Simulation summary

Formula, Space group, Case, Functional, Ionization potential (IP) [eV]
cesium lutetium telluride (CsLuTe2), "R-3m, no. 166", "(11-20) slab, slab thickness = 4.4 Å", EV93, 4.43
InAl4PSb4, I-4, "(100) surface, 9.6 Å film", HSEsol, 5.25